Task: estimate the optB88-vdW//rev-vdW-DF2 result for the reaction Ti(CH3)Cl3* + H* → TiCl3* + CH4* on Si-terminated C54-TiSi2(111) precovered with 17.6 H per nm² (slab cell with a surface area of 1.36 nm²) (remark: the same calculation in rev-vdW-DF2 missed its lab check on clean surfaces' barriers; the layer has a lower arrangement that the search missed; the barrier may be far too high, as the path may not begin at the reactant's lowest pose; the surface itself rearranges; the layer rearranges into a higher form than its reference, and a lower one may exist; the search may have missed a lower arrangement of the layer; may include a further rebuilding of the surface).
Answer: ΔE_TS relative to the clean surface (gas-phase reference for both) 1.09 eV

Q: What does HSE06 give for nitrogen interstitial close to the amorphous HfO2/amorphous In3GaZn2O8 interface (0.6 Å into the amorphous In3GaZn2O8 from interface 2, bonded to 2 O at charge +3, bonded to 2 Hf + 1 In + 1 O at charge -1) (remark: one site in one model; this method missed its lab check)?
A: The Fermi contact coupling of 14N at the atom carrying the most spin, charge state +2 is 30.9 MHz.

Task: estimate the optB88-vdW//rev-vdW-DF2 result for CH3NC(CH3)NCH2 adsorbed on the Al/Ru-terminated RuAl(110) surface (remark: the same calculation in rev-vdW-DF2 missed its lab check).
Answer: E_ads (negative if bound) -3.04 eV and E_form (ref. CH4(g), NH3(g), H2(g)) 2.99 eV

Task: estimate the r²SCAN+rVV10 result for the reaction Mg(CH3COO)* + F* + CH3COOH(g) → Mg(CH3COO)2* + HF(g) at a top Mg atom (originally bonded to 5 F) on MgF2(110) (1.58 nm² cell) (remark: not checked against measurements; a state may be metastable).
Answer: reaction energy ΔE for taking up the ligand 0.10 eV

Q: What does LAK with a full core hole on r²SCAN geometries give for an O atom (neighbours Zn at 1.92 Å (which has 4 O), In at 2.08 Å (5 O), In at 2.10 Å (6 O), Zn at 2.41 Å (5 O)) in amorphous indium zinc oxide with an atomic In:Zn ratio of 1:1 (defect-free melt-quenched model 6, after rearrangement to a lower-energy configuration, 1 eV broadening, energies calibrated against the measured peak of ZnO) (remark: not checked against measurements; a learned potential made the glass)?
A: The σ_peak (O K-edge absorption, 1st of 3 peaks) is 0.98 Mb, the O K-edge XANES peak height (absolute cross section, 2nd of 3 peaks) is 0.59 Mb and the σ_peak (O K-edge XAS, peak 3 of 3) is 0.40 Mb.

Task: estimate the r2SCAN result for an O atom (bonded to 4 In; 3.48 Å from the defect) at interstitial H (charge -1; as H on metal; nearest metals In at 1.8 Å, In at 1.9 Å, In at 2.9 Å, In at 3.0 Å and Ga at 3.7 Å) in amorphous indium gallium oxide with an atomic In:Ga ratio of 2:1 (remark: such values missed their lab check; a learned potential made the glass; usually not the lowest form at this charge).
Answer: ¹⁷O NMR quadrupolar coupling parameter C_Q 1.61 MHz and η_Q 0.60

Task: estimate the HISS + transition-state theory with r²SCAN prefactors result for an O vacancy in amorphous Sn-Zn oxide (Sn:Zn = 1:1) (mean over sites) (remark: a learned potential made the glass; not checked against measurements).
Answer: log10 k_hop(100 °C) in s⁻¹, minimum-E_m vacancy jump, vacancy charge +2 5.0, log10 k_hop(250 °C) in s⁻¹, minimum-E_m vacancy jump, vacancy charge +2 7.3 and log10 k_hop(400 °C) in s⁻¹, minimum-E_m vacancy jump, vacancy charge +2 8.6

Q: What does DD-r²SCAN give for Ta_Al in corundum (Al2O3) (total magnetic moment 1 μB for q = +1 and 2 μB for q = 0)?
A: The configuration coordinate displacement ΔQ for the +1/0 transition is 1.24 amu^½ Å and the largest shift in atomic position between the relaxed +1 and 0 charge states is 0.12 Å.

Task: estimate the r²SCAN+rVV10 result for SiMe3(NMe2) adsorbed on TiN(111), with a full layer of F in the places of the next N (coverage 1.08 per nm², intact) (remark: not checked against measurements; an idealized termination).
Answer: adsorption energy E_ads (negative = exothermic) -0.52 eV

Q: What does PBEsol on rescaled r²SCAN geometries give for a free-standing 0.42 nm thick (01-12) film of Pt2Al3 (space group P-3m1) (6 atomic layers) (remark: this method missed its lab check on elements' work functions)?
A: The WF is 4.67 eV.

Task: estimate the HSE06 on r²SCAN geometries result for an In atom (bonded to 6 O; 3.57 Å from the defect) at an O vacancy holding one H (charge -1; as H on metal; the missing O was bonded to 1 In, 1 Ga and 1 Zn; nearest metals In at 1.7 Å, Ga at 1.8 Å, Ga at 2.7 Å, Ga at 3.1 Å and In at 3.7 Å) in a-InGaZnO (In:Ga:Zn = 3:2:1) (remark: such values missed their lab check, which had only other elements; a learned potential made the glass; metals trap two of the electrons, and in HSE06 such forms are almost never as stable as charge +1; includes a lasting rearrangement of the glass).
Answer: nuclear quadrupole interaction constant C_Q(¹¹⁵In) 310 MHz

Q: What does r2SCAN give for Rh2Si (space group Pnma, no. 62) (Co2Si-type, b < a < c, uniaxial tension along [001], all other stress components relaxed)?
A: The relative change in volume ΔV/V_0 under 15% tensile strain is 3.3 %, the relative change in volume ΔV/V_0 under 17.5% tensile strain is 4.0 %, the relative change in volume ΔV/V_0 under 20% tensile strain is 4.7 % and the relative change in volume ΔV/V_0 under 22.5% tensile strain is 5.4 %.